DFT results

Crystal, Space group, Theory, Result
Cs2LaPrSe4, P2/m, r2SCAN+rVV10, mean Bader basin volume (Cs) 38.8 Å³; mean Bader basin volume (La) 22.5 Å³; mean Bader basin volume (Pr) 21.2 Å³; mean Bader basin volume (Se) 40.2 Å³
TcTlRbBr6, C2/c, r2SCAN+rVV10, energy above hull 105 meV/atom; cohesive energy 3.04 eV/atom; density 4.48 g/cm³; formation energy with spin-orbit coupling -0.938 eV/atom